Formula  Space group  System  Method  Remark  Result
InAl2P2As  Imm2  (100) surface, 6.0 Å film  PBE+D3(BJ)  -  computed smallest direct gap 0.769 eV
aluminum monoxycarbide (Al2CO)  #187  (11-20) slab, slab thickness = 5.2 Å  HSEsol  -  electron affinity 2.75 eV
GeBiSbSe4  #160  two-dimensional crystal, thickness 1 layer  r²SCAN+rVV10  -  computed Eg 0.27 eV
MgBeO2  P3m1  (11-20) surface, 13.5 Å film  PBE  -  computed Eg 3.44 eV
B2 rhodium aluminide  #221  -  PBE  -  mean atomic volume 13.6 Å³ per atom
ordered W0.5Mo0.5TeS0.5Se0.5  #1  Ta at the Mo position (Ta_Mo) (site 2 of 2), site fraction 1/4  rev-vdW-DF2  -  energy of substitution -0.14 eV
Zr4CN  #65  -  PET-MAD-S 1.6 (machine-learned potential)  without LO-TO splitting  highest-frequency Γ mode without LO–TO splitting 560 cm-1
C15 Laves phase BaPd2  #227  neutral Ba vacancy (V_Ba), Ba-rich limit, 24-atom supercell  LDA  doubtful: it includes the strain energy of another functional's geometry  defect formation enthalpy ΔHf 2.74 eV